1. moissanite-6H (silicon carbide), biaxial ε∥ = +1.6%, (0001) plane: Vashishta (force field) strain energy per atom 6.880 meV/atom, half-trace of the in-plane stress tensor (compression negative) 6.593 GPa
2. Ba2FeNiO6 [P4/mmm]: PBEsol (remark: doubtful: it includes the strain energy of another functional's geometry) formation enthalpy -1.77 eV atom⁻¹
3. Hf2Si2SeS [P4mm]: MACE-MPA-0 (machine-learned potential) volume 17.3 Å^3/atom
4. Al1 B2 N3 [Fmm2], 1 GPa: rev-vdW-DF2 CBM effective mass 0.48 mₑ
5. cubic barium titanium oxide [Pm-3m]: PW91 (remark: doubtful) harmonic mean of the directional hole effective masses 1.165 mₑ
6. BaCaPd4As4 [I4/mmm]: LDA electronic density of states near the Fermi level (within about 0.2 eV) 0.386 states/eV per atom
7. IrRh [Pmm2]: PBE volume 14.3 Å^3/atom
8. Ga2Al2PAs3 [P-4m2], +0.5% biaxial strain in the (001) plane: r²SCAN (remark: without LO-TO splitting) maximum zone-center phonon frequency (no LO-TO splitting) 423 cm⁻¹
9. InGaAlSb3 [P3m1]: PBEsol length of lattice vector a 4.421 Å, c 10.85 Å, volumetric mass density 5.217 g/cm^3, average nearest-neighbour interatomic distance 2.679 Å, shortest Ga–neighbor distance in the first coordination shell 2.657 Å, distance from gallium to the furthest atom in its first coordination sphere 2.686 Å
10. Cd4Te3Se [P-43m], -1.5% biaxial strain in the (111) plane: HSE06@PBE theoretical VBM–CBM gap 1.40 eV
11. YScGa2N4 [Cm]: SevenNet-0 (machine-learned potential) lowest zone-center optical phonon frequency (negative if imaginary) -110.9 cm⁻¹
12. Fe1 Sc2 Se4 [Fd-3m]: PBEsol largest local spin magnetic moment μ_spin 3.254 μ_B
13. Ni1 Pd1 Si4 Ti2 [Pm], 3 GPa: PBE electronic density of states near the Fermi level (within about 0.2 eV) 0.437 states/eV per atom
14. tungsten phosphide [P-6m2], biaxial ε∥ = +1.5%, (0001) plane: TPSS electronic density of states near the Fermi level (within about 0.2 eV) 0.422 states/eV per atom, mean carrier speed at the Fermi energy 6.339 10⁵ m/s
15. TaSnSe4 [P2/m], +1.5% uniaxial strain along [001]: PBE+D3(BJ) length of lattice vector a 5.868 Å, b lattice parameter 3.620 Å, c 6.875 Å, volumetric mass density 7.000 g/cm^3, average nearest-neighbour interatomic distance 2.623 Å, shortest Se–neighbor distance in the first coordination shell 2.591 Å
16. Ge2 Lu1 Mn6 Sn4 [P6/mmm]: PET-OMat-S (machine-learned potential) formation enthalpy -0.24 eV atom⁻¹
17. FeB-type titanium monosilicide, 2 GPa: PBE volume 14.7 Å^3/atom
18. In6 La1 Sc1 [P4/mmm]: PBEsol volume 24.1 Å^3/atom
19. Ag2 Cr1 F14 Zr2 [C2]: PBE+U largest local spin magnetic moment μ_spin 2.900 μ_B
20. Mo1 Pt4 Ti1 [F-43m]: LAK net magnetization 0.38 μ_B/atom
21. H2S [P42nm]: GLLB-SC CBM effective mass 0.84 mₑ
22. Cd4 S1 Se1 Te2 [P3m1], +1.5% (0001) biaxial strain, out-of-plane dimension fixed: r²SCAN average nearest-neighbour interatomic distance 2.702 Å, shortest Se–neighbor distance in the first coordination shell 2.680 Å, distance from selenium to the furthest atom in its first coordination sphere 2.723 Å
23. tetragonal barium peroxide [I4/mmm], +2% (110) biaxial strain, out-of-plane dimension fixed: PBE lowest zone-center optical phonon frequency (negative if imaginary) 60.46 cm⁻¹, average ε∞ 3.472, long-wavelength index of refraction (isotropic average) 1.863 [expt.: unstrained BaO2 (I4/mmm): refractive index 1.775 (at 589 nm, middle principal value)]
24. In8Te2Se5S, sheet, -1.5% uniaxial strain in its plane, at right angles to a shortest lattice vector: PBEsol CBM effective mass 0.18 mₑ